Calculated properties

Crystal, Case, Theory, Remark, "H dissociation energy to interstitial H 5.8 Å into a-InGaZn4O7, EF at the VBM of a-InGaZn4O7 [eV]", "Binding energy (positive if bound) relative to interstitial H 5.8 Å into the amorphous InGaZn4O7, Fermi level at the CBM of amorphous InGaZn4O7 [eV]"
germanium on the zinc site with added hydrogen near the interface of a-HfO2 on a-InGaZn4O7, 2.3 Å into the a-InGaZn4O7 from interface 1, DFT-r2SCAN, one site in one model; not checked against measurements, 0.67, 0.67